Relaxed structures from a DFT study of P on C's site at the Si core of the basal 30° Shockley partial in SiC (P63mc)

They can include metastable forms and reference structures, such as a clean host or a free molecule. Learned potentials proposed many of the starting structures, and made any amorphous part.

The defect in the dipole's cell (C447PSi448, charge +2, net moment 1 μB), relaxed in r2SCAN:
896
Lattice="19.1785 -20.1684 -0.681 18.2296 20.1684 0.7312 0 0 12.3107" pbc="T T T"
Si 11.867 0.264 0.047
Si 17.141 0.313 0.033
Si 20.802 -2.199 0.136
C 15.394 -0.33 0.089
C 17.272 -17.956 0.189
Si 20.838 -17.333 0.194
C 20.887 -15.443 0.248
C 20.893 -5.354 0.243
Si 19.097 -4.73 0.23
C 19.045 -2.834 0.16
C 24.384 -2.804 0.211
Si 15.486 -2.218 0.194
C 15.553 -15.432 0.283
Si 19.116 -14.808 0.258
C 19.14 -12.914 0.29
C 24.501 -12.931 0.313
Si 15.587 -12.284 0.324
Si 20.925 -12.293 0.291
C 15.592 -10.402 0.324
C 20.931 -10.4 0.302
Si 17.368 -9.771 0.302
Si 22.711 -9.77 0.323
C 17.361 -7.879 0.284
C 22.704 -7.864 0.318
Si 15.58 -7.26 0.299
Si 20.913 -7.248 0.284
C 15.56 -5.375 0.272
Si 13.779 -4.755 0.312
Si 24.459 -4.712 0.285
C 13.74 -2.863 0.276
Si 10.249 -2.318 0.337
C 13.806 -12.9 0.363
C 10.257 -10.389 0.427
C 26.287 -10.412 0.386
Si 12.037 -9.77 0.376
C 12.033 -7.891 0.356
Si 10.253 -7.283 0.417
Si 26.275 -7.262 0.406
C 10.249 -5.413 0.421
C 26.267 -5.346 0.38
Si 26.085 -2.069 0.393
Si 28.072 -9.788 0.453
C 28.068 -7.871 0.479
Si 8.479 -4.784 0.496
C 8.486 -2.907 0.535
C 31.683 -5.356 0.597
Si 29.913 -4.719 0.55
C 29.998 -2.807 0.643
Si 8.667 0.246 0.592
C 3.221 -2.845 0.665
Si 5.001 -2.222 0.65
Si 31.808 -2.189 0.712
C 5.074 -0.328 0.748
C 31.898 -0.292 0.84
Si 3.328 0.312 0.776
Si 35.43 0.324 0.835
Si 30.179 0.376 0.923
C 3.426 2.201 0.873
Si 7.051 2.784 0.938
C 8.848 2.113 0.989
C 30.212 2.259 1.028
Si 33.748 2.851 0.959
C 7.09 4.682 0.996
Si 5.304 5.333 0.964
Si 7.112 7.849 1.041
Si 28.488 2.984 1.144
Si 10.698 5.291 1.122
Si 32.023 5.383 1.068
C 10.691 7.207 1.124
C 28.491 4.831 1.163
Si 26.71 5.431 1.242
C 26.709 7.302 1.232
Si 12.474 7.845 1.207
Si 28.488 7.911 1.172
C 12.468 9.747 1.218
Si 24.926 10.403 1.228
C 24.929 12.282 1.223
Si 12.482 12.911 1.249
C 24.993 2.272 1.327
C 12.498 4.682 1.259
C 23.18 4.76 1.325
Si 16.075 5.349 1.329
Si 21.399 5.38 1.345
C 16.053 7.245 1.284
C 21.383 7.268 1.311
Si 17.827 7.877 1.305
Si 23.152 7.903 1.286
C 17.819 9.765 1.293
C 23.15 9.779 1.267
Si 14.253 10.384 1.262
Si 19.597 10.4 1.293
C 14.259 12.287 1.283
C 19.605 12.293 1.3
Si 17.831 12.914 1.308
Si 23.16 12.911 1.27
C 17.856 14.804 1.339
C 23.175 14.792 1.301
Si 16.089 15.436 1.339
Si 21.413 15.431 1.337
C 14.34 2.189 1.423
C 19.705 2.218 1.431
Si 12.523 2.784 1.355
Si 17.913 2.839 1.429
Si 23.212 2.88 1.378
C 17.865 4.727 1.36
C 16.139 17.334 1.4
Si 17.932 17.964 1.416
C 23.338 -0.291 1.538
Si 19.799 0.324 1.54
Si 25.052 0.392 1.463
C 18.006 19.859 1.493
C 18.057 -0.321 1.578
Si 14.448 0.298 1.601
C 19.933 -17.96 1.719
Si 18.172 -17.327 1.737
C 16.39 -2.846 1.733
C 21.707 -2.823 1.704
Si 18.141 -2.209 1.688
Si 23.458 -2.18 1.712
C 12.662 -0.352 1.695
C 18.216 -15.439 1.792
Si 16.451 -14.802 1.822
Si 21.793 -14.818 1.796
C 21.817 -12.919 1.827
Si 18.253 -12.289 1.833
Si 23.605 -12.302 1.85
C 18.259 -10.402 1.839
Si 20.037 -9.77 1.838
C 14.694 -7.88 1.847
C 20.028 -7.873 1.824
Si 18.244 -7.254 1.816
C 18.222 -5.365 1.781
C 23.576 -5.34 1.823
Si 16.436 -4.739 1.793
Si 21.77 -4.723 1.779
Si 12.825 -2.234 1.808
C 16.471 -12.911 1.854
Si 12.926 -12.269 1.913
C 12.927 -10.396 1.906
C 23.606 -10.403 1.869
Si 14.702 -9.769 1.866
Si 25.389 -9.779 1.918
C 25.38 -7.867 1.929
Si 12.912 -7.264 1.883
Si 23.59 -7.242 1.864
C 12.893 -5.379 1.867
Si 11.112 -4.757 1.944
Si 27.191 -4.674 1.911
C 27.202 -2.723 1.853
Si 9.364 -9.77 1.975
C 9.363 -7.897 1.962
Si 7.59 -7.274 2.022
Si 28.968 -7.238 2.035
C 7.598 -5.4 2.045
C 11.066 -2.832 1.951
C 28.977 -5.318 2.051
Si 5.84 -4.749 2.105
Si 7.666 -2.259 2.117
Si 32.595 -4.729 2.163
C 5.877 -2.857 2.163
C 32.657 -2.829 2.24
Si 2.353 -2.209 2.215
Si 29.065 -2.152 2.156
C 7.827 -0.368 2.195
Si 34.454 -2.201 2.272
C 2.421 -0.314 2.293
Si 0.672 0.319 2.315
Si 6.027 0.286 2.277
C 29.283 -0.284 2.448
C 34.533 -0.305 2.366
Si 32.786 0.337 2.403
Si 27.643 0.556 2.362
C 6.126 2.173 2.444
Si 4.346 2.817 2.429
C 32.853 2.224 2.495
C 4.394 4.711 2.487
Si 9.78 2.724 2.62
Si 31.109 2.877 2.565
C 9.792 4.643 2.626
C 31.129 4.757 2.615
Si 8.001 5.303 2.559
C 8.009 7.216 2.585
C 27.621 2.372 2.706
Si 29.375 5.428 2.693
C 29.377 7.298 2.704
Si 9.794 7.84 2.654
C 9.789 9.748 2.681
Si 11.572 10.384 2.746
Si 25.852 2.938 2.829
C 25.829 4.8 2.801
Si 13.395 5.326 2.8
Si 24.051 5.407 2.847
C 13.376 7.228 2.761
C 24.043 7.286 2.822
Si 15.155 7.863 2.811
Si 20.492 7.888 2.847
Si 25.817 7.911 2.778
C 15.146 9.758 2.808
C 20.486 9.772 2.83
C 25.816 9.78 2.759
Si 16.928 10.393 2.83
Si 22.262 10.406 2.81
C 11.571 12.297 2.772
C 16.935 12.29 2.843
C 22.269 12.292 2.812
Si 15.159 12.911 2.831
Si 20.498 12.916 2.839
C 11.607 2.134 2.897
C 22.354 2.236 2.936
C 15.191 4.713 2.868
C 20.526 4.739 2.896
Si 18.741 5.364 2.891
C 18.721 7.256 2.851
C 15.185 14.805 2.863
C 20.519 14.802 2.87
Si 18.754 15.435 2.888
C 18.799 17.33 2.945
C 26.061 -0.243 3.006
C 17.036 2.207 2.977
Si 15.236 2.824 2.951
Si 20.568 2.854 2.956
C 15.401 -0.334 3.133
C 20.698 -0.309 3.101
Si 17.143 0.312 3.09
Si 22.437 0.346 3.056
C 19.04 -2.834 3.243
Si 20.796 -2.198 3.22
C 17.274 -17.956 3.268
Si 20.84 -17.334 3.27
C 20.888 -15.443 3.325
Si 19.116 -14.809 3.335
C 15.561 -5.376 3.346
C 20.891 -5.355 3.323
Si 19.096 -4.73 3.31
C 13.74 -2.867 3.333
C 24.442 -2.788 3.266
Si 15.485 -2.222 3.259
Si 26.229 -2.123 3.31
Si 11.79 0.254 3.296
C 15.555 -15.432 3.362
C 13.807 -12.9 3.441
C 19.14 -12.914 3.367
C 24.499 -12.927 3.391
Si 15.587 -12.284 3.4
Si 20.925 -12.293 3.368
C 15.592 -10.402 3.399
C 20.93 -10.4 3.38
Si 17.368 -9.771 3.378
Si 22.71 -9.771 3.401
C 12.033 -7.891 3.433
C 17.36 -7.879 3.36
C 22.701 -7.867 3.396
Si 15.58 -7.26 3.376
Si 20.912 -7.249 3.363
C 26.278 -5.306 3.435
Si 13.78 -4.757 3.384
Si 24.471 -4.698 3.358
C 10.257 -10.387 3.506
C 26.289 -10.411 3.463
Si 12.037 -9.77 3.451
Si 28.071 -9.778 3.529
Si 10.253 -7.284 3.486
Si 26.282 -7.227 3.471
C 10.248 -5.415 3.492
C 28.066 -7.859 3.554
Si 8.476 -4.79 3.585
Si 29.9 -4.707 3.627
C 8.474 -2.917 3.646
Si 10.228 -2.317 3.598
C 31.675 -5.351 3.675
C 3.223 -2.844 3.737
C 29.943 -2.804 3.694
Si 5.003 -2.222 3.719
Si 31.765 -2.188 3.776
C 5.084 -0.328 3.791
Si 3.332 0.311 3.833
Si 8.594 0.261 3.841
C 31.872 -0.292 3.929
Si 35.434 0.324 3.916
C 3.429 2.201 3.947
Si 30.132 0.363 3.988
Si 7.037 2.799 4.023
Si 33.751 2.852 4.037
Si 5.3 5.338 4.042
C 8.812 2.137 4.086
C 30.214 2.245 4.107
C 7.082 4.692 4.075
Si 32.025 5.384 4.146
Si 7.112 7.85 4.119
C 10.218 -0.507 4.16
Si 28.492 2.943 4.219
C 28.487 4.806 4.246
Si 10.7 5.292 4.197
C 10.692 7.208 4.201
C 12.503 4.686 4.33
Si 26.713 5.428 4.319
C 26.711 7.299 4.311
Si 12.474 7.847 4.284
Si 28.488 7.914 4.251
C 12.466 9.751 4.294
C 23.15 9.779 4.344
Si 14.251 10.386 4.34
Si 24.926 10.404 4.305
C 24.93 12.283 4.3
Si 12.476 12.916 4.326
Si 23.16 12.911 4.346
C 24.999 2.272 4.393
Si 12.536 2.794 4.426
C 17.863 4.726 4.438
C 23.182 4.759 4.401
Si 16.073 5.348 4.407
Si 21.4 5.38 4.421
C 16.052 7.245 4.362
C 21.384 7.268 4.388
Si 17.827 7.877 4.383
Si 23.152 7.903 4.363
C 17.819 9.765 4.371
Si 19.597 10.4 4.371
C 14.255 12.29 4.36
C 19.605 12.293 4.378
Si 17.831 12.914 4.387
C 17.857 14.804 4.418
C 23.176 14.793 4.374
Si 16.09 15.436 4.418
Si 21.413 15.432 4.412
Si 25.108 0.392 4.501
C 14.356 2.191 4.496
C 19.7 2.218 4.509
Si 17.908 2.838 4.507
Si 23.215 2.879 4.45
C 16.143 17.332 4.481
Si 17.934 17.963 4.496
C 23.372 -0.285 4.601
Si 19.785 0.325 4.617
C 18.008 19.859 4.575
C 18.036 -0.319 4.657
Si 14.534 0.297 4.664
C 19.937 -17.96 4.797
Si 18.175 -17.327 4.815
C 16.376 -2.843 4.812
C 21.727 -2.819 4.771
Si 18.13 -2.208 4.765
Si 23.492 -2.176 4.762
C 12.846 -0.367 4.751
C 18.218 -15.439 4.87
Si 16.452 -14.801 4.9
Si 21.791 -14.814 4.875
C 16.471 -12.91 4.931
C 21.817 -12.916 4.905
Si 18.253 -12.289 4.911
Si 23.606 -12.301 4.928
C 18.258 -10.402 4.917
C 23.608 -10.401 4.946
Si 14.707 -9.774 4.944
Si 20.036 -9.771 4.915
C 14.705 -7.893 4.924
C 20.026 -7.874 4.902
Si 18.241 -7.254 4.894
Si 23.592 -7.239 4.936
C 12.927 -5.418 4.944
C 18.218 -5.365 4.858
C 23.578 -5.338 4.893
Si 16.43 -4.737 4.871
Si 21.775 -4.72 4.852
C 27.199 -2.734 4.892
Si 12.871 -2.261 4.882
Si 12.926 -12.268 4.99
C 12.928 -10.394 4.984
Si 25.392 -9.772 4.991
C 9.365 -7.889 5.04
C 25.385 -7.855 4.996
Si 12.929 -7.284 4.961
Si 11.153 -4.837 5.018
Si 27.187 -4.673 4.98
C 11.166 -3.008 5.021
Si 9.366 -9.766 5.053
Si 7.588 -7.275 5.101
Si 28.967 -7.235 5.112
C 7.59 -5.405 5.125
C 28.973 -5.322 5.13
Si 5.83 -4.755 5.184
Si 32.59 -4.727 5.237
C 5.844 -2.87 5.243
Si 7.603 -2.251 5.199
Si 29.028 -2.163 5.216
C 32.641 -2.828 5.304
Si 2.362 -2.209 5.293
Si 34.445 -2.202 5.343
C 7.615 -0.359 5.295
C 2.441 -0.314 5.369
C 34.53 -0.306 5.441
Si 0.682 0.318 5.393
Si 5.93 0.302 5.368
C 29.169 -0.266 5.491
Si 32.785 0.336 5.468
C 6.101 2.187 5.525
Si 4.335 2.829 5.509
C 32.853 2.223 5.572
Si 31.111 2.875 5.636
C 4.388 4.718 5.565
Si 8.004 5.304 5.636
Si 9.799 2.737 5.687
C 9.797 4.65 5.702
C 31.129 4.755 5.69
C 8.009 7.216 5.662
Si 9.794 7.841 5.73
C 27.594 2.366 5.782
Si 29.376 5.428 5.763
C 13.375 7.227 5.839
C 29.377 7.298 5.779
C 9.788 9.752 5.757
C 25.817 9.782 5.837
Si 11.571 10.386 5.823
C 11.57 12.299 5.85
C 10.244 -0.516 5.9
Si 25.828 2.947 5.903
C 15.189 4.713 5.949
C 25.825 4.803 5.878
Si 13.392 5.323 5.881
Si 24.047 5.41 5.924
C 18.721 7.257 5.928
C 24.043 7.288 5.9
Si 15.154 7.863 5.889
Si 20.492 7.889 5.924
Si 25.817 7.912 5.855
C 15.144 9.758 5.885
C 20.487 9.772 5.908
Si 16.927 10.393 5.907
Si 22.263 10.406 5.888
C 16.933 12.29 5.92
C 22.27 12.293 5.889
Si 15.157 12.912 5.908
Si 20.498 12.916 5.917
C 15.182 14.806 5.94
C 20.521 14.802 5.948
Si 27.612 0.558 5.991
C 11.637 2.153 5.956
C 22.354 2.236 6.008
Si 15.232 2.823 6.032
Si 20.568 2.854 6.031
C 20.526 4.739 5.972
Si 18.742 5.364 5.968
Si 18.756 15.436 5.965
C 18.805 17.33 6.023
C 25.984 -0.27 6.084
Si 22.439 0.346 6.115
C 17.033 2.207 6.059
C 15.392 -0.33 6.244
C 20.7 -0.31 6.167
Si 11.867 0.264 6.203
Si 17.138 0.313 6.188
C 17.274 -17.956 6.345
Si 20.839 -17.333 6.35
C 19.041 -2.834 6.312
C 24.428 -2.796 6.336
Si 15.485 -2.219 6.35
Si 20.797 -2.199 6.284
Si 26.206 -2.152 6.328
C 15.555 -15.431 6.439
C 20.888 -15.443 6.403
Si 19.117 -14.808 6.414
C 19.14 -12.914 6.445
Si 20.925 -12.293 6.446
C 17.36 -7.879 6.44
Si 20.912 -7.249 6.438
C 15.56 -5.375 6.427
C 20.891 -5.355 6.396
Si 19.096 -4.73 6.384
Si 24.465 -4.705 6.43
C 13.739 -2.863 6.432
C 13.807 -12.9 6.518
C 24.501 -12.931 6.468
Si 15.587 -12.284 6.479
C 15.592 -10.402 6.48
C 20.93 -10.4 6.457
C 26.288 -10.412 6.537
Si 12.037 -9.77 6.531
Si 17.368 -9.771 6.457
Si 22.71 -9.771 6.477
C 12.033 -7.891 6.512
C 22.701 -7.866 6.47
Si 15.58 -7.26 6.454
Si 26.28 -7.229 6.543
C 26.274 -5.309 6.51
Si 13.778 -4.755 6.467
Si 10.249 -2.318 6.493
C 10.257 -10.389 6.583
Si 28.071 -9.778 6.606
C 28.065 -7.858 6.633
Si 10.253 -7.283 6.573
C 10.249 -5.413 6.577
Si 8.479 -4.784 6.651
Si 29.899 -4.705 6.698
C 8.486 -2.906 6.691
Si 8.667 0.246 6.747
C 31.673 -5.35 6.752
C 3.223 -2.845 6.821
C 29.938 -2.798 6.76
Si 5.001 -2.222 6.806
Si 31.764 -2.194 6.843
C 5.075 -0.328 6.904
Si 3.329 0.312 6.932
C 31.872 -0.296 6.988
Si 35.431 0.324 6.99
C 3.426 2.201 7.028
Si 30.15 0.364 7.051
C 8.848 2.113 7.145
Si 7.051 2.784 7.093
Si 33.75 2.852 7.113
Si 5.304 5.333 7.119
C 30.207 2.248 7.177
C 7.09 4.682 7.151
Si 32.024 5.384 7.222
Si 7.112 7.85 7.194
Si 28.494 2.978 7.298
C 28.487 4.822 7.319
Si 10.698 5.292 7.277
C 10.691 7.208 7.279
Si 28.488 7.912 7.328
C 12.498 4.682 7.414
Si 26.707 5.43 7.398
C 16.053 7.246 7.439
C 26.709 7.3 7.389
Si 12.473 7.848 7.361
Si 23.151 7.903 7.441
C 12.465 9.752 7.371
C 17.819 9.766 7.448
C 23.15 9.779 7.422
Si 14.25 10.386 7.417
Si 19.597 10.4 7.448
Si 24.926 10.403 7.384
C 14.254 12.29 7.437
C 24.929 12.282 7.379
Si 12.475 12.917 7.403
Si 23.16 12.91 7.425
C 24.985 2.277 7.468
Si 12.522 2.784 7.51
Si 23.204 2.884 7.528
C 17.865 4.727 7.515
C 23.178 4.762 7.479
Si 16.075 5.35 7.484
Si 21.397 5.381 7.499
C 21.383 7.269 7.466
Si 17.827 7.877 7.46
C 19.605 12.293 7.455
Si 17.831 12.914 7.463
C 17.856 14.804 7.494
C 23.176 14.792 7.456
Si 16.089 15.436 7.493
Si 21.413 15.431 7.492
Si 25.038 0.403 7.578
C 14.34 2.189 7.579
C 19.704 2.218 7.586
Si 17.912 2.839 7.584
C 16.142 17.333 7.552
Si 17.933 17.964 7.57
C 18.006 19.859 7.649
C 18.055 -0.321 7.732
C 23.334 -0.292 7.678
Si 19.797 0.324 7.692
C 21.707 -2.824 7.842
Si 18.141 -2.209 7.842
Si 23.454 -2.181 7.818
Si 14.448 0.298 7.757
C 19.933 -17.959 7.874
Si 18.173 -17.326 7.892
C 18.217 -15.438 7.947
C 18.222 -5.365 7.936
Si 16.436 -4.739 7.948
Si 21.769 -4.724 7.928
C 16.389 -2.846 7.888
C 27.19 -2.729 7.925
C 12.662 -0.352 7.85
Si 16.451 -14.801 7.977
Si 21.794 -14.818 7.952
C 16.471 -12.911 8.009
C 21.817 -12.919 7.983
Si 18.253 -12.289 7.989
Si 23.605 -12.302 8.005
C 18.259 -10.401 7.994
C 23.606 -10.404 8.023
Si 14.702 -9.769 8.022
Si 20.037 -9.77 7.993
C 14.693 -7.88 8.002
C 20.028 -7.873 7.98
Si 12.912 -7.264 8.039
Si 18.244 -7.254 7.972
Si 23.589 -7.244 8.011
C 12.893 -5.379 8.023
C 23.575 -5.341 7.969
Si 12.825 -2.234 7.963
Si 12.925 -12.27 8.068
C 12.927 -10.396 8.061
Si 9.364 -9.77 8.13
Si 25.389 -9.781 8.063
C 9.362 -7.897 8.117
C 25.379 -7.87 8.064
Si 11.112 -4.757 8.099
Si 27.182 -4.68 8.051
C 11.066 -2.832 8.107
Si 7.59 -7.274 8.178
Si 28.967 -7.236 8.189
C 7.598 -5.4 8.201
C 28.973 -5.313 8.209
Si 5.84 -4.749 8.261
Si 32.593 -4.728 8.312
C 5.877 -2.856 8.319
Si 7.666 -2.259 8.273
Si 29.045 -2.165 8.29
C 32.653 -2.827 8.37
Si 2.353 -2.209 8.37
Si 34.452 -2.201 8.415
C 7.827 -0.368 8.351
C 2.422 -0.314 8.448
Si 6.027 0.286 8.432
C 34.524 -0.305 8.516
Si 0.673 0.319 8.47
Si 32.775 0.339 8.547
C 29.223 -0.28 8.577
Si 27.604 0.563 8.624
C 6.126 2.173 8.6
C 32.849 2.224 8.646
Si 4.346 2.817 8.584
C 4.394 4.711 8.642
Si 31.107 2.88 8.715
Si 8.001 5.303 8.714
C 8.008 7.217 8.739
Si 9.78 2.724 8.775
C 9.792 4.643 8.78
C 31.128 4.758 8.766
Si 29.373 5.426 8.849
Si 9.794 7.84 8.807
C 9.788 9.749 8.833
C 27.604 2.365 8.855
C 13.376 7.228 8.915
C 29.376 7.296 8.858
Si 25.816 7.911 8.934
C 25.815 9.78 8.914
Si 11.571 10.385 8.901
C 11.57 12.299 8.928
Si 25.83 2.937 8.986
C 15.191 4.713 9.023
C 25.824 4.797 8.956
Si 13.395 5.326 8.955
Si 18.741 5.364 9.047
Si 24.047 5.408 9.003
C 18.721 7.256 9.006
C 24.042 7.286 8.978
Si 15.155 7.864 8.966
Si 20.491 7.889 9.003
C 15.145 9.758 8.961
C 20.486 9.772 8.986
Si 16.928 10.393 8.984
Si 22.262 10.406 8.966
C 16.935 12.29 8.997
C 22.269 12.291 8.967
Si 15.158 12.911 8.985
Si 20.498 12.916 8.995
C 15.183 14.806 9.016
C 20.519 14.801 9.025
Si 18.754 15.435 9.043
C 26.005 -0.205 9.125
C 11.607 2.134 9.052
C 17.037 2.206 9.133
C 22.354 2.235 9.089
Si 15.236 2.824 9.107
Si 20.568 2.853 9.111
C 20.526 4.739 9.051
C 18.799 17.329 9.1
Si 26.085 -2.054 9.224
C 20.695 -0.31 9.249
Si 17.144 0.312 9.246
Si 22.431 0.344 9.203
C 15.402 -0.334 9.288
C 17.272 -17.955 9.421
Si 20.84 -17.334 9.425
C 19.043 -2.834 9.395
C 24.392 -2.794 9.39
Si 15.487 -2.222 9.414
Si 20.799 -2.198 9.368
C 15.554 -15.431 9.515
C 20.888 -15.444 9.481
Si 19.116 -14.809 9.491
C 19.14 -12.914 9.523
C 24.499 -12.928 9.546
Si 20.925 -12.293 9.523
C 20.93 -10.4 9.535
Si 17.369 -9.771 9.534
C 17.361 -7.879 9.516
C 22.703 -7.866 9.55
Si 15.58 -7.26 9.531
Si 20.913 -7.249 9.517
C 15.561 -5.376 9.502
C 20.892 -5.354 9.476
Si 13.78 -4.757 9.54
Si 19.096 -4.73 9.464
Si 24.463 -4.712 9.504
C 13.74 -2.867 9.488
Si 11.79 0.254 9.451
C 13.807 -12.9 9.596
Si 15.587 -12.284 9.555
C 15.592 -10.402 9.554
C 26.287 -10.412 9.616
Si 12.037 -9.771 9.607
Si 22.711 -9.772 9.556
C 12.033 -7.892 9.589
Si 10.252 -7.284 9.641
Si 26.272 -7.265 9.607
C 10.248 -5.415 9.647
C 26.266 -5.353 9.569
C 10.256 -10.388 9.66
Si 28.072 -9.787 9.682
C 28.067 -7.87 9.708
Si 8.476 -4.79 9.74
C 31.68 -5.353 9.83
Si 29.909 -4.713 9.78
C 8.474 -2.917 9.802
C 29.981 -2.794 9.834
Si 10.228 -2.316 9.753
C 3.222 -2.844 9.892
Si 5.002 -2.222 9.875
Si 31.795 -2.187 9.909
C 5.084 -0.328 9.947
Si 3.332 0.311 9.989
Si 8.594 0.261 9.996
C 31.857 -0.288 10.071
Si 35.431 0.324 10.067
Si 30.122 0.395 10.147
C 3.429 2.201 10.103
C 8.812 2.137 10.241
Si 7.037 2.799 10.178
Si 33.749 2.853 10.19
C 7.082 4.692 10.23
Si 5.3 5.338 10.197
C 10.218 -0.507 10.315
C 30.206 2.262 10.253
Si 32.024 5.384 10.3
Si 7.111 7.849 10.272
Si 28.478 2.943 10.39
C 28.482 4.805 10.398
Si 10.7 5.291 10.351
C 10.692 7.207 10.355
Si 12.475 7.845 10.437
Si 28.486 7.913 10.405
C 12.468 9.747 10.447
C 12.503 4.686 10.485
Si 26.709 5.426 10.477
C 16.052 7.245 10.517
C 21.383 7.268 10.543
C 26.709 7.298 10.466
Si 17.827 7.876 10.538
Si 23.151 7.903 10.519
C 17.819 9.765 10.526
C 23.15 9.779 10.499
Si 14.252 10.384 10.494
Si 19.597 10.4 10.526
Si 24.926 10.404 10.461
C 14.258 12.288 10.514
C 19.605 12.293 10.533
C 24.93 12.283 10.455
Si 12.481 12.912 10.48
Si 17.831 12.914 10.541
Si 23.16 12.911 10.501
C 23.176 14.793 10.529
C 24.993 2.267 10.553
Si 12.536 2.794 10.581
Si 23.212 2.877 10.608
C 17.863 4.726 10.593
C 23.18 4.758 10.557
Si 16.074 5.348 10.562
Si 21.399 5.379 10.577
C 17.856 14.804 10.572
Si 16.09 15.436 10.571
Si 21.413 15.432 10.567
C 16.14 17.333 10.63
Si 17.932 17.964 10.649
C 23.35 -0.287 10.749
Si 25.078 0.386 10.676
C 14.357 2.191 10.651
C 19.702 2.217 10.665
Si 17.91 2.837 10.663
C 18.006 19.859 10.727
C 18.038 -0.32 10.813
Si 14.534 0.297 10.819
Si 19.788 0.323 10.773
C 21.723 -2.821 10.927
Si 18.134 -2.209 10.921
Si 23.479 -2.17 10.919
C 12.847 -0.367 10.907
C 19.935 -17.961 10.951
Si 18.173 -17.328 10.97
C 18.217 -15.439 11.025
Si 21.79 -14.814 11.03
Si 18.242 -7.253 11.05
C 18.219 -5.364 11.014
C 23.579 -5.334 11.049
Si 16.431 -4.737 11.027
Si 21.773 -4.72 11.008
C 16.379 -2.843 10.967
P 27.216 -2.709 11.017
Si 12.871 -2.261 11.037
Si 16.451 -14.801 11.055
C 16.47 -12.91 11.087
C 21.816 -12.916 11.061
Si 12.926 -12.269 11.145
Si 18.253 -12.289 11.067
Si 23.604 -12.302 11.084
C 12.928 -10.395 11.139
C 18.258 -10.401 11.072
C 23.607 -10.403 11.102
Si 14.707 -9.774 11.099
Si 20.037 -9.77 11.071
Si 25.39 -9.78 11.147
C 14.705 -7.893 11.08
C 20.028 -7.872 11.058
Si 12.929 -7.284 11.116
Si 23.593 -7.242 11.092
C 12.927 -5.418 11.1
Si 27.192 -4.909 11.142
Si 9.366 -9.767 11.208
C 9.365 -7.89 11.196
C 25.384 -7.864 11.153
Si 11.153 -4.837 11.173
C 11.166 -3.008 11.176
Si 7.588 -7.275 11.257
Si 28.987 -7.276 11.268
C 7.59 -5.405 11.281
C 29.003 -5.37 11.286
Si 5.83 -4.755 11.339
Si 32.595 -4.728 11.392
C 5.844 -2.87 11.398
Si 7.603 -2.251 11.354
Si 2.36 -2.209 11.448
Si 29.281 -2.067 11.425
C 32.649 -2.825 11.457
Si 34.452 -2.201 11.496
C 7.615 -0.359 11.451
C 2.44 -0.314 11.524
Si 0.68 0.318 11.547
Si 5.93 0.302 11.523
C 34.53 -0.305 11.59
Si 32.785 0.339 11.622
C 29.212 -0.214 11.677
C 6.101 2.187 11.68
C 32.85 2.225 11.724
Si 4.335 2.829 11.664
C 4.388 4.718 11.72
Si 9.799 2.737 11.842
Si 31.107 2.88 11.794
C 31.128 4.759 11.844
Si 8.003 5.304 11.791
C 8.008 7.217 11.817
C 27.593 2.37 11.936
C 9.797 4.65 11.857
Si 29.374 5.429 11.918
C 29.377 7.299 11.932
Si 9.794 7.838 11.886
C 9.79 9.747 11.913
C 25.822 4.801 12.035
Si 13.392 5.322 12.036
C 13.375 7.226 11.994
Si 15.154 7.862 12.044
Si 25.816 7.912 12.011
C 15.145 9.757 12.04
C 25.816 9.782 11.992
Si 11.578 10.374 11.979
Si 22.262 10.406 12.043
C 11.585 12.281 12.005
C 22.27 12.293 12.044
C 10.244 -0.516 12.055
C 11.638 2.153 12.111
Si 25.835 2.94 12.062
C 15.189 4.712 12.104
C 20.527 4.738 12.128
Si 18.742 5.363 12.124
Si 24.047 5.409 12.081
C 18.721 7.256 12.084
C 24.042 7.288 12.055
Si 20.492 7.888 12.08
C 20.487 9.772 12.063
Si 16.927 10.392 12.062
C 16.935 12.29 12.075
Si 15.159 12.91 12.063
Si 20.498 12.916 12.072
C 15.185 14.806 12.095
C 20.521 14.803 12.103
Si 18.755 15.436 12.12
C 25.936 -0.25 12.23
C 17.034 2.206 12.215
C 22.358 2.234 12.168
Si 15.233 2.823 12.187
Si 20.571 2.853 12.188
C 18.802 17.331 12.178
C 20.702 -0.311 12.326
Si 22.441 0.343 12.279
Si 27.601 0.558 12.306
